Simulation summary

Within HSE06 (partly with r2SCAN force constants) + T-matrix and Boltzmann transport, a Pt atom occupying a C lattice site in 4H-SiC in #186 (1×10²⁰ cm⁻³ defects of charge +2 on quasi-cubic C sites of the 4H lattice, ignoring scattering by free carriers) (remark: the same calculation in r2SCAN missed its lab check on dopants that give free carriers; from a small supercell, whose images affect the defect strongly) is found to have an average phonon-defect scattering rate at 2 THz due to the mass difference only of 5.1 ns⁻¹, an average phonon-defect scattering rate at 3 THz due to the mass difference only of 68 ns⁻¹, an average phonon-defect scattering rate at 4 THz due to the mass difference only of 830 ns⁻¹, an average phonon-defect scattering rate at 6 THz due to the mass difference only of 140 ns⁻¹, an average phonon-defect scattering rate at 8 THz due to the mass difference only of 63 ns⁻¹ and an average phonon-defect scattering rate at 12 THz due to the mass difference only of 80 ns⁻¹.